{"formula": "Si diffusion along the coincidence interface of Cu(111) with Si-terminated 3C-SiC(111)", "case": "matched at 13:9 surface cells, rotated by 13.9°, SiC strained by -1.4% and -1.4%", "xc": "RPBE", "remark": "the same calculation in r2SCAN missed its lab check; an idealized interface", "energy of the substitutional Si above the most stable state of Si there [eV]": 0.00, "energy of the pair of substitutional Si and a vacancy on Cu sites above the most stable state of Si there [eV]": 0.93, "energy of the Si interstitial or interstitialcy above the most stable state of Si there [eV]": 1.73}
{"formula": "silicon diffusion along the CSL heterointerface of W(110) and N-terminated TiN(111)", "case": "coincidence-site match of 14:13 surface cells, θ = 0.8°, TiN strain 0.8%, -2.2%", "xc": "RPBE", "remark": "the same calculation in r2SCAN missed its lab check; an idealized interface", "energy of the substitutional Si above the most stable state of Si there [eV]": 0.00, "energy of the pair of substitutional Si and a vacancy on W sites above the most stable state of Si there [eV]": 0.28}